Calculated properties

[DFT (r2SCAN)] orthorhombic SrMg2Se3 [Cmc2_1, #36]: volume = 29.9 Å³/atom
[DFT (r2SCAN)] monoclinic ordered BaIn1.5Ga0.5 [Cm, #8]: volume = 31.0 Å³/atom